We ran mBEEF on Ru3CrTa2 (R-3m) (remark: doubtful: it includes the strain energy of another functional's geometry) and found that its formation enthalpy is -0.10 eV atom⁻¹.
When a neutral iridium vacancy (V_Ir) (12-fold site) in Ir6YGe3Si (P-6m2) (33 atoms per supercell, pure elements as reference) is calculated with optB88-vdW (remark: doubtful: it includes the strain energy of another functional's geometry), the formation energy E_f is 0.65 eV.
We ran rVV10 on an isolated sheet of VSe2 (vanadium(IV) selenide) (P-6m2) (2L) and found that its energy of cleavage is 0.46 J m-2.
We ran DFT-r2SCAN on Mo4Bi3YN12 (C2) and found that its hole conductivity effective mass (directional harmonic mean) is 0.959 m₀, its median photon energy hν for optical transitions is 4.297 eV and its YMoN3–BiMoN3 mixing energy (C2/c endmembers as reference) is 3.206 meV atom⁻¹.
When a (101)-oriented surface of Ni5ZrSc4 (P4/mmm) (film 9.2 angstroms in thickness) is calculated with DFT-r2SCAN, the density of states within about 0.2 eV of the Fermi energy is 0.765 states/eV per atom.
When a (100)-oriented surface of Ru2LaGeP (I4mm) (film 4.1 angstroms in thickness) is calculated with DFT-HSE06, the calculated Eg is 0.00 eV.
We ran DFT-r2SCAN on ScNiSi (Imma) and found that its density of states within about 0.4 eV of the Fermi energy is 0.616 states/eV per atom.
When molybdenum at the germanium position (Mo_Ge) (6-fold site) in Ge3N4 (trigermanium tetranitride) (I4_1/amd) (on 1 of 12 sublattice sites) is calculated with DFT (LDA) (remark: doubtful: the moment doesn't fit the electron count, so bands are partly filled on this k-mesh), the net spin magnetisation per cell is 1.597 μB and the maximum spin magnetic moment on a single atom is 1.153 μB.
When tin at the gallium position (Sn_Ga) (next to 8 Ga, 2 Mg and 2 Zn) in ordered Mg0.5Zn0.5Ga3 (P4/mmm) (on 1 of 24 sublattice sites) is calculated with SG4, the density of states within about 0.4 eV of the Fermi energy is 0.350 states/eV per atom.
We ran BEEF-vdW on a (001)-oriented surface of Mo3VNb (Cmcm) (film 4.4 angstroms in thickness) and found that its density of states within about 0.2 eV of the Fermi energy is 1.194 states/eV per atom.
When a (100)-oriented surface of Ru3W (I4/mmm) (film 9.5 angstroms in thickness) is calculated with r2SCAN+SOC, the work function Φ is 4.66 eV.
When NiFe5 (P-1) is calculated with DFT-r2SCAN, the a is 2.869 Å, the lattice constant b is 4.745 Å, the lattice parameter c is 5.671 Å, the calculated density is 8.030 g cm⁻³, the mean nearest-neighbor separation is 2.469 Å and the average distance d_avg from Ni to the 8 nearest atoms is 2.472 Å.
When lead at the aluminum position (Pb_Al) in AlTi4CN2 (P6_3/mmc) (x_Pb = 25%) is calculated with DFT (LDA), the density of states within about 0.4 eV of the Fermi energy is 0.430 states/eV per atom.
We ran DFT-PBEsol on a neutral scandium vacancy (V_Sc) (next to 2 I and 4 S) in a sheet of ordered ScSBr0.5I0.5 (36-atom simulation cell) and found that its net spin magnetisation per cell is 0.982 μB and its maximum spin magnetic moment on a single atom is 0.143 μB.
When Zn4Mg3S7 (Cm) is calculated with r2SCAN+rVV10, the calculated largest Eg near the Fermi energy is 3.155 eV and the calculated occupied-unoccupied gap is 3.155 eV.
When an isolated sheet of Sn2NbS6 (R-3) (2L) is calculated with r2SCAN+D3(BJ) (remark: doubtful: the cells may differ in a second way, such as a distortion that only some of them made, so their differences needn't come from the stated change), the work function Φ is 6.00 eV.
When the neutral lithium interstitial (Li_i) in Al6GaAs7 (I-4m2) (28-atom simulation cell) is calculated with DFT-r2SCAN, the calculated largest Eg near the Fermi energy is 1.712 eV and the calculated occupied-unoccupied gap is 0.000 eV.
We ran OFR2 on TiTa3NbC4 (Cm) (remark: doubtful: it includes the strain energy of another functional's geometry) and found that its TiNb4C4–TiTa4C4 mixing energy (I4/m endmembers as reference) is -1.858 meV atom⁻¹.
When a (110) film of La5CS4 (about 13 Å thick ({210} on the underlying cubic axes)) is calculated with DFT-HSE06, the density of states within about 0.2 eV of the Fermi energy is 0.334 states/eV per atom.
When cadmium at the indium position (Cd_In) in D019 InTi3 (P6_3/mmc) (on 1 of 6 sublattice sites) is calculated with DFT-HSE06, the substitution energy E_sub is 1.05 eV.
When lithium at the sodium position (Li_Na) (site 2 of 2) in SnCaNa2Br6 (R3) (on 1 of 6 sublattice sites) is calculated with PBEsol+D3(BJ), the substitution energy E_sub is 0.02 eV.
We ran DFT-r2SCAN on iron at the cobalt position (Fe_Co) (4-fold site) in Co12Hf2Si7 (P-6) (on 1 of 24 sublattice sites) and found that its a is 8.928 Å, its lattice parameter c is 3.590 Å, its average bond length at the dopant site (4 nearest neighbors) is 2.346 Å and its atomic volume change ΔΩ/Ω0 is 1.487 %.
We ran DFT-HSE06 on CrLi2O2F (P-3m1) (remark: not the ground state) and found that its calculated largest Eg near the Fermi energy is 4.432 eV, its calculated occupied-unoccupied gap is 4.432 eV and its maximum spin magnetic moment on a single atom is 2.610 μB.
We ran DFT (LDA) on a (001)-oriented surface of Ti2Ge (I4/mmm) (film 7.1 angstroms in thickness) (remark: doubtful: it includes the strain energy of another functional's geometry) and found that its specific surface energy is 1.77 J m-2.
We ran r2SCAN-L on Al5CuHf (P4/mmm) and found that its density of states within about 0.4 eV of the Fermi energy is 0.416 states/eV per atom.
We ran DFT-PBEsol on a substitutional ruthenium impurity (Ru_Ge) (site 2 of 2) in 4H-germanium (on 1 of 32 sublattice sites) and found that its calculated occupied-unoccupied gap is 0.000 eV.
We ran SOGGA on ZnCu2Sc3 (P-3m1) and found that its density of states within about 0.4 eV of the Fermi energy is 0.886 states/eV per atom.
When zirconium at the hafnium position (Zr_Hf) in Hf6O (R-3) (on 1 of 24 sublattice sites) is calculated with DFT-r2SCAN, the density of states within about 0.4 eV of the Fermi energy is 0.508 states/eV per atom.
When a (100)-oriented surface of NbZrSb (Pnma) (film 3.7 angstroms in thickness) is calculated with PBEsol+DMFT, the highest long-lived on-site d-electron moment in the paramagnetic (PM) phase is 0.279 μB and the largest instantaneous d-shell magnetic moment is 1.827 μB.
When the (010) surface of CoCu4Al5 (C2/m) (4.0 Å film) is calculated with HISS, the density of states within about 0.2 eV of the Fermi energy is 0.308 states/eV per atom, the DOS spin polarization near EF is 0.47 % and the maximum spin magnetic moment on a single atom is 1.837 μB.
We ran vdW-DF3-opt2 on tin at the germanium position (Sn_Ge) in Al4Pt3Sr2Ge (P-4m2) (on 1 of 4 sublattice sites) (remark: doubtful: it includes the strain energy of another functional's geometry) and found that its substitution energy E_sub is 0.26 eV.
We ran DFT-PBEsol on a (11-20)-oriented surface of Ga4Ni3Sr3 (R3m) (film 5.1 angstroms in thickness) and found that its work function Φ is 3.08 eV.